Computed values

Crystal, Space group, Case, Functional, Remark, Result
KSrPO₄, Pnma, "(210) face, terminated by O over O, from the bulk band edges", r²SCAN, -, ionization potential 6.4 eV
CdS, P6₃mc, "neutral cadmium vacancy, site 2b at 1/3 2/3 0.25, Cd-rich", r2SCAN+rVV10, -, formation energy 4.4 eV
rutile GeO₂, P4₂/mnm, complex of a nitrogen dopant on an oxygen site and an arsenic dopant on a germanium site, r²SCAN, As_Ge–N_O(+4) has rearranged away from the named sites; As_Ge–N_O(+4) may not be converged, transition level above valence band (+4/+1) -0.83 eV
Cs₂ZnBr₄, Pnma, "(010) face, terminated by Br over Cs₂ZnBr₂, from the bulk band edges", HSE, -, electron affinity 2.1 eV